Calculated properties

We ran PBEsol on O-deficient perovskite SrZrO$_3$ with 1 O-site vacancy and 2 O-site N per 8 f.u. (most favorable arrangement found, cell and ions relaxed, space group P1, referred to pseudo-cubic axes a ≤ b ≤ c) (remark: the same calculation in PBEsol on the r2SCAN+rVV10 structure missed its lab check) and found that its optical dielectric constant along the a axis is 4.74, its electronic dielectric constant ε$_∞$ along b is 4.92 and its high-frequency dielectric constant along c is 5.02.